| Formula | Space group | Method | Result |
|---|---|---|---|
| MnCa2Se3 | Cmcm, no. 63 | r2SCAN+rVV10 | energy above hull (E_hull) 108 meV per atom; cohesive energy (E_coh) 4.43 eV atom⁻¹; ρ_calc 4.12 g/cm3 |
| AuPtFe2 | P4/mmm, no. 123 | r²SCAN | worst-axis ρ_0λ 13.5 ×10⁻¹⁶ Ω m²; current spin polarization 49 % |
| AuPdO2 | P63/mmc, no. 194 | r²SCAN | D(E_F) with spin-orbit interaction 0.36 per eV per atom |
| Cs2LaF6 | P-62m | HSE | calculated bandgap E_g for a single spin orientation 9.20 eV |
| SrSn4(PO4)6 | R-3 | r2SCAN + SOC | band gap E_g including spin-orbit coupling (r2SCAN) 4.62 eV |
| GaV4S8 | F-43m | r²SCAN | absorptive part of the interband relative permittivity at 3 eV 6.5; absorptive part of the interband relative permittivity at 5 eV 9.9 |
| C5H6O3 | P212121 | r2SCAN+rVV10 | energy above hull (E_hull) 186 meV per atom; cohesive energy (E_coh) 4.86 eV atom⁻¹; ρ_calc 1.57 g/cm3 |
| Cm4O3Br4 | Pmm2, no. 25 | r2SCAN+rVV10 shifted to the HSE06 gap | calculated energy difference ΔE (absorption onset minus band gap) 0.57 eV; direct optical absorption onset E_onset at 10 μm⁻¹ 2.13 eV; direct optical absorption coefficient α at λ = 589 nm 8.3 per μm; ideal solar cell efficiency for a 0.5 μm thick absorber with direct absorption only 16.7 % |
| ZnSO4 | Cmcm, no. 63 | r²SCAN | a-axis electron effective mass 0.39 m_e; electron effective mass along [010] 0.45 m_e; electron effective mass m_e* along the c direction 0.50 m_e |
| Sc2AsS | R-3m, no. 166 | r²SCAN | 400–700 nm absorption cross section per volume of a sphere in water in the small-particle limit 13 μm²/μm³; 700–1350 nm absorption cross section per volume of a sphere in water in the small-particle limit 19 μm²/μm³ |
| Ni2ErGe2 | I4/mmm, no. 139 | r²SCAN | average QTAIM atomic volume of Er 15.6 Å³; average QTAIM atomic volume of Ni 13.6 Å³; average QTAIM atomic volume of Ge 17.6 Å³ |
| Y5GeBi4 | I4/m, no. 87 | r2SCAN+rVV10 | average QTAIM atomic volume of Y 17.3 Å³; average QTAIM atomic volume of Ge 38.4 Å³; average QTAIM atomic volume of Bi 43.6 Å³ |
| Hg2VO3(AsO4) | Cm | r²SCAN | NN As–O separation 1.68 Å; NN V–O separation 1.69 Å; NN Hg–O separation 2.25 Å |
| C6H4N2S3 | Cc, no. 9 | r2SCAN+rVV10 | calculated electronic band gap 3.08 eV |
| Y8CP3S4 | R-3m, no. 166 | r²SCAN | absorptive part of the interband relative permittivity at 0.5 eV 12; absorptive part of the interband relative permittivity at 0.75 eV 3.9; absorptive part of the interband relative permittivity at 1 eV 2.1; absorptive part of the interband relative permittivity at 1.25 eV 1.6; absorptive part of the interband relative permittivity at 1.5 eV 1.3; absorptive part of the interband relative permittivity at 2 eV 2.0 |
| Bi3TlBa2Li4 | P-4m2, no. 115 | r2SCAN+rVV10 | NN Li–Bi separation 2.74 Å; NN Li–Tl separation 2.89 Å; NN Ba–Bi separation 3.67 Å |
| Ti3CN2 | Immm | r²SCAN | stiffness coefficient c44 201 GPa; stiffness coefficient c55 212 GPa; stiffness coefficient c66 202 GPa |
| C4H6CuO6 | P21/c, no. 14 | r2SCAN+rVV10 shifted to the HSE06 gap | refractive index extrapolated to infinite wavelength 1.60; optical permittivity ε_opt 2.56; n at 589 nm 1.62; Δn (long-wavelength limit) 0.211; birefringence value (Δn) at λ = 589 nm 0.224; ν_d 53 |
| K2PaCl6 | C2/m | HSE | calculated min. direct gap 3.41 eV |
| Zn6Ca2Si3 | P-62m, no. 189 | r²SCAN | plasma frequency 3.16 eV; rms electron group velocity at E_F 5.96 ×10⁵ m/s; electrical resistivity times electron MFP 31.0 ×10⁻¹⁶ Ω m²; smallest intraband plasma frequency 2.29 eV; highest plasma frequency ω_p in any direction 4.41 eV; ρλ product along the best axis 16.7 ×10⁻¹⁶ Ω m² |
| Cu2GeSiTe4 | Fmm2 | r2SCAN+rVV10 | absorptive part of the interband relative permittivity at 3 eV 13; absorptive part of the interband relative permittivity at 5 eV 8.8 |
| AlV6Sb | Amm2, no. 38 | r²SCAN | N_3d(E_F) of V in states/(eV·V atom) 0.61; N_3p(E_F) of Al in states/(eV·Al atom) 0.12; N_5s(E_F) of Sb in states/(eV·Sb atom) 0.004; N_5p(E_F) of Sb in states/(eV·Sb atom) 0.048 |
| IrNi2TlO6 | R3, no. 146 | r2SCAN+U | Tl 6s orbital occupancy per atom 0.9; occupied Tl 6s band center relative to the Fermi level -5.99 eV; Tl 6p orbital occupancy per atom 0.7; occupied Tl 6p band center relative to the Fermi level -5.02 eV; Ni 3d orbital occupancy per atom 8.2; occupied Ni 3d band center relative to the Fermi level -3.60 eV |
| TaNiRhIr | Pmmm | r²SCAN | colour parameter L* 82; a* coordinate in CIELAB color space -1; color parameter b* -2; C*_ab 2 |
| Zr3CrS6 | R-3, no. 148 | r²SCAN | average QTAIM atomic volume of Cr 11.1 Å³; average QTAIM atomic volume of Zr 12.8 Å³; average QTAIM atomic volume of S 25.9 Å³ |
| SnAgF5 | C2/c, no. 15 | r²SCAN | band gap pressure coefficient 188 meV/GPa; calculated derivative of the band gap with respect to ln V -1.40 eV; calculated a_V (lowest direct gap) -1.40 eV; bulk modulus −V(∂P/∂V) 7.4 GPa |
| NbTiB4 | Immm, no. 71 | r²SCAN | reflectivity at 450 nm 47 %; reflectivity at 550 nm 51 %; reflectivity at 633 nm 59 %; reflectivity at 650 nm 60 % |
| RhCoAs6 | C2/m, no. 12 | r²SCAN | As 4p orbital occupancy per atom 3.3; occupied As 4p band center relative to the Fermi level -4.15 eV |
| OsBi2SrO8 | Cmmm, no. 65 | r2SCAN shifted to the HSE06 gap | refractive index extrapolated to infinite wavelength 3.66; optical permittivity ε_opt 13.4; n at 589 nm 1.92; Δn (long-wavelength limit) 1.586; birefringence value (Δn) at λ = 589 nm 2.010; direct optical absorption onset E_onset at 1 μm⁻¹ 0.75 eV |
| MoNaRbO4 | P21/m, no. 11 | r2SCAN + SOC | band gap E_g including spin-orbit coupling (r2SCAN) 4.93 eV |
| Ga3AuSr2 | P-6m2, no. 187 | r²SCAN | worst-axis ρ_0λ 27.6 ×10⁻¹⁶ Ω m²; current spin polarization -10 % |
| ZrAg2Se3 | P1, no. 1 | r²SCAN | stiffness coefficient c11 72.2 GPa; stiffness coefficient c12 36.9 GPa; stiffness coefficient c13 27.8 GPa; stiffness coefficient c22 84.1 GPa; stiffness coefficient c23 30.0 GPa; stiffness coefficient c33 73.3 GPa |